We ran optPBE-vdW on a Ni-for-Ru substitution in filled skutterudite BaRu4Sb12 (1/8 substitution) (remark: doubtful: it includes the strain energy of another functional's geometry) and found that its substitution energy is -0.4 eV.

When a W-for-vanadium substitution (14-fold site) in rhombohedral V2Ru3Fe3 (space group R3m) (1/8 substitution) is calculated with DFT (PBEsol), the substitution energy is 0.7 eV.

When a Ca-for-Pd substitution (4-fold site) in trigonal dipalladium silicide (space group P31m) (1/18 substitution) is calculated with r2SCAN meta-GGA, the substitution energy is 1.8 eV.

When Bi substituting for Ge in YAlGeO5 (space group Pbam) (1 in 4) is calculated with BLYP (remark: doubtful: it includes the strain energy of another functional's geometry), the substitution energy is 3.7 eV.

When a Pb-for-Al substitution (site 2 of 3) in trigonal ordered Ga0.25Al0.75As (space group P3m1) (1/12 substitution) is calculated with DFT (PBEsol), the substitution energy is 1.9 eV.

We ran HSE06 hybrid DFT on a Ga-for-Pt substitution in rhombohedral Mg4Pt2PdAu (space group R-3m) (1/8 substitution) and found that its substitution energy is 1.5 eV.

We ran vdW-DF2 on a Hg-for-Al substitution (2-fold site) in tetragonal FeAl5 (space group I4/mcm) (1/40 substitution) (remark: doubtful: it includes the strain energy of another functional's geometry) and found that its substitution energy is 1.3 eV.

We ran DFT (PBEsol) on a Mo-for-vanadium substitution in tetragonal ZrVAg (space group P4/nmm) (1/8 substitution) and found that its substitution energy is -0.2 eV.

We ran vdW-DF2 on a Pd-for-Cu substitution in orthorhombic AgCuIn4 (space group Cccm) (1/6 substitution) (remark: doubtful: it includes the strain energy of another functional's geometry) and found that its substitution energy is -1.1 eV.

When an Ag-for-Pt substitution in orthorhombic Y2Pt (space group Pnma) (1/8 substitution) is calculated with r2SCAN meta-GGA, the substitution energy is 2.4 eV.

When Ge substituting for Se in 1T-TiSe2 (space group P-3m1) (1 in 18) is calculated with MS-PBEl (remark: doubtful: it includes the strain energy of another functional's geometry), the substitution energy is 2.8 eV.

When a Ga-for-Zn substitution (site 1 of 2) in tetragonal HfAu5Zn4 (space group P4/mmm) (1/16 substitution) is calculated with DFT (PBEsol), the substitution energy is 0.2 eV.

We ran HSE06 hybrid DFT on a P-for-O substitution in pyrite-type lead(IV) oxide (space group Pa-3) (1/16 substitution) (remark: doubtful: it includes the strain energy of another functional's geometry) and found that its substitution energy is 1.7 eV.

We ran r²SCAN+SOC on a Sn-for-Al substitution (site 2 of 4) in monoclinic ordered Ba0.25Ca0.75Al2 (space group Cm) (1/24 substitution) (remark: doubtful: it includes the strain energy of another functional's geometry) and found that its substitution energy is -0.2 eV.

When Nb substituting for Mo in MoPd6Zn (space group P4/mmm) (1 in 4) is calculated with PET-OMat-S (machine-learned potential), the substitution energy is -1.6 eV.

When a Re-for-Mg substitution in cubic dimagnesium silicate (space group Fd-3m) (1/8 substitution) is calculated with r2SCAN meta-GGA (remark: doubtful), the substitution energy is 7.1 eV.

We ran MS-PBEl on a Sb-for-Se substitution in plumboselite (Pb3SeO5) (space group Cmc21) (1/4 substitution) (remark: doubtful: it includes the strain energy of another functional's geometry) and found that its substitution energy is 0.3 eV.

When a Te-for-vanadium substitution in palmierite-type strontium orthovanadate (1/4 substitution) is calculated with TM (remark: doubtful: it includes the strain energy of another functional's geometry), the substitution energy is 6.9 eV.

We ran HSE06+D3(BJ) on an As-for-Te substitution (site 1 of 4) in triclinic HfZr2Se2Te4 (space group P1) (1/16 substitution) (remark: doubtful: it includes the strain energy of another functional's geometry) and found that its substitution energy is 0.9 eV.

We ran r2SCAN meta-GGA on a Zn-for-Al substitution (site 4 of 4) in trigonal ordered In0.125Ga0.375Al0.5N (space group P3m1) (1/12 substitution) and found that its substitution energy is 4.5 eV.

We ran PET-OMat-S (machine-learned potential) on a Sn-for-As substitution in monoclinic RuAsP (space group P2/m) (1/8 substitution) and found that its substitution energy is 1.3 eV.

When a Mo-for-Ta substitution (next to 3 Ge, 5 Si, 2 Ta and 2 Ti) in monoclinic ordered TaTi3Si2.5Ge1.5 (space group Pm) (1/4 substitution) is calculated with r2SCAN meta-GGA, the substitution energy is 0.4 eV.

We ran SCAN+rVV10 on a K-for-Cs substitution in tetragonal Cs2ZrBr5I (space group I4mm) (1/8 substitution) (remark: doubtful: it includes the strain energy of another functional's geometry) and found that its substitution energy is 0.5 eV.

We ran rev-vdW-DF2 on a Te-for-Se substitution (site 2 of 2) in monoclinic ordered Ba2SeI0.5Br0.5 (space group P2/m) (1/8 substitution) (remark: doubtful: it includes the strain energy of another functional's geometry) and found that its substitution energy is 0.7 eV.

We ran DFT (PBEsol) on an Al-for-Ge substitution in tetragonal LaAg2SnGe (space group I4mm) (1/5 substitution) and found that its substitution energy is 0.1 eV.

We ran DFT (PBEsol) on a Nb-for-Ti substitution (site 3 of 4) in rhombohedral HfTi4C2N3 (space group R3m) (1/16 substitution) and found that its substitution energy is 0.9 eV.

We ran r2SCAN meta-GGA on a Cl-for-S substitution (site 1 of 2) in orthorhombic ordered CdS0.6Se0.4 (space group Immm) (1/9 substitution) and found that its substitution energy is -0.6 eV.

We ran r²SCAN+SOC on a Cd-for-Ag substitution (site 3 of 4) in triclinic Pd3Ag7 (space group P-1) (1/21 substitution) (remark: doubtful: it includes the strain energy of another functional's geometry) and found that its substitution energy is -0.6 eV.

When a Te-for-Br substitution (next to 2 Mg and 1 Ni) in monoclinic Mg2NiBr6 (space group C2/m) (1/18 substitution) is calculated with r²SCAN+rVV10, the substitution energy is 2.9 eV.

When a Mn-for-Sb substitution in cubic CuSbSe (space group P213) (1/8 substitution) is calculated with PET-OMat-S (machine-learned potential), the substitution energy is 0.5 eV.

We ran r²SCAN+D3(BJ) on a P-for-Se substitution in triclinic HfSnS3Se (space group P-1) (1/4 substitution) and found that its substitution energy is 2.4 eV.

When a Sb-for-Sn substitution (site 2 of 3) in trigonal Pb3Sn3SSe5 (space group P3m1) (1/12 substitution) is calculated with DFT (PBEsol) (remark: doubtful), the substitution energy is 0.9 eV.